First-principles data

Calculations on In2AsP [P-4m2, tetragonal] with derived from AMSET without the carriers' screening of phonons (r²SCAN's bands fitted to HSE06's, with spin-orbit coupling), and from the phonons' Boltzmann equation (r²SCAN+rVV10) yield an n-type zT_max at 600 K with κ_lat extrapolated from 300 K of 0.040.
With r2SCAN, we obtain for Tm3S4 [C2/m, monoclinic] an E_form of -2.32 eV per atom.
With r2SCAN, we obtain for ScAl(BO3)2 [R-3, rhombohedral] (temperature: 300, grain: 20) a lattice contribution to the thermal conductivity at 300 K, maximized over direction (Boltzmann equation, r2SCAN functional) of 21.88 W/mK, an isotopically pure average lattice thermal conductivity at 300 K (r2SCAN, BTE) of 21.21 W/mK, a τ_4ph⁻¹/τ_tot⁻¹ for heat-carrying modes (r2SCAN-BTE, T = 300 K) of 3.0 %, a r2SCAN BTE mean free path Λ_50 at 50% thermal conductivity accumulation at 300 K of 42.7 nm, an aa component of the lattice thermal conductivity tensor at 300 K (BTE with r2SCAN force constants) of 21.88 W/mK and a r2SCAN lattice thermal conductivity κ_L in the b direction at 300 K from the phonon Boltzmann equation of 21.88 W/mK.
With PBEsol, we obtain for the (201) face of Nb2Tc2C3 [C2/m, monoclinic] a surface formation energy of 2.16 J/m^2.
With r²SCAN+U, we obtain for Ni5Ti3O12 [R-3, rhombohedral] an E_form of -2.09 eV per atom.
Calculations on cesium platinide [P63/mmc, hexagonal] with r2SCAN yield a cell volume per atom of 38.0 Å3/atom.
Calculations on Ni2Te [P63/mmc, hexagonal] with r2SCAN yield a shear modulus of 28 GPa and an E-modulus of 79 GPa.
Calculations on CaMn2Nb3O9 [P3c1] with r2SCAN yield a bulk modulus B_0 of 186 GPa.
Calculations on the (10-1) surface of HfTi2Nb4Mo [C2/m] with r2SCAN yield an electron work function of 4.06 eV.
Calculations on GaSnSe [P-3m1, trigonal] with rev-vdW-DF2 yield a density of 5.59 g cm⁻³, a decomposition energy ΔE_d (compound minus competing phases) of 110 meV per atom and a DOS at the Fermi level of 0.32 per eV per atom.
Calculations on the (001) surface of HfW2O8 [C2/m] with r2SCAN yield a valence band maximum below the vacuum level of 8.60 eV.
With r2SCAN, we obtain for the (100) face of Cu3Se2S2 [I213, cubic] a surface formation energy of 0.04 J/m^2.